DFT results

DFT-r2SCAN predicts that Fe2ScSe4 (P-1) has a calculated smallest valence-to-conduction band separation at the same k-point of 0.52 eV.
r2SCAN+rVV10 gives NiIrCl6 (C2) an energy barrier for interlayer sliding of 1.23 meV Å⁻².
DFT-r2SCAN gives Ba3Sb2O6 (No. 2) a hole polaron level above the VBM of 1.32 eV and an energy gain upon hole self-trapping of 0.62 eV.
DFT-r2SCAN gives dilute-limit Hf incorporation in hexagonal ditantalum nitride (No. 162) an E_sol(Hf) of -1.07 eV, a dissolution energy of hafnium at saturation of 0.06 eV and a ΔV per Hf atom of 2.3 Å^3.
r2SCANh gives ordered MgSn0.125Ge0.875As1.5P0.5 (No. 1) a calculated band gap of 1.91 eV.
G0W0 with spin-orbit coupling predicts that Nb2TiZnPb4O12 (No. 6) has a calculated band gap of 3.25 eV.
DFT-r2SCAN gives the (210) surface plane of titanium cobalt silicide TiCoSi (No. 62) (remark: on (210), next to Co and Ti) a dissociative chemisorption energy of NH3 with fragments on neighbouring sites at the r²SCAN level of -1.23 eV.
DFT-r2SCAN gives LuKGe2O6 (No. 15) a heat of formation of -2.44 eV atom⁻¹.
r2SCAN+rVV10 predicts that Eu7Er8YTe16 (R-3m) (remark: 4f levels left out) has a calculated band gap of 0.00 eV.
B3LYP predicts that ordered CuZn2Ga0.125Al0.875S4 (No. 121) has a net magnetic moment μ of 0.00 μB/atom.
r2SCAN+U, scaled to measurement gives SnCaTeO6 (No. 149) a Mn²⁺ emission energy (r2SCAN+U) of 2.44 eV.
the study of doping limits (r2SCAN, against HSE06's band edges) predicts that Sc2O2S (scandium oxysulfide) (No. 194) has an n-type doping limit (E_CBM − EF) of -0.51 eV and a p-type Fermi-level pinning energy above the valence-band maximum of -0.02 eV.